Calculations on Cmce BaB2Se6(001) covered by P6/mmm YSi2(10-10) with r²SCAN+rVV10 with HSE06 band edges (remark: this method failed a lab check: a barrier's change between two metals on one substrate) yield a barrier height ΦBn of 0.95 eV and a barrier height ΦBp of 1.64 eV. Calculations on 1L Sb2Te3 supported on Ga(010) with r²SCAN+rVV10 yield an unrelaxed work of adhesion of 0.663 J/m2, an interlayer spacing at the contact of 2.461 Å, a work function Φ of the contact of 4.876 eV and a ΔE_vac on adding the sheet of -0.474 eV.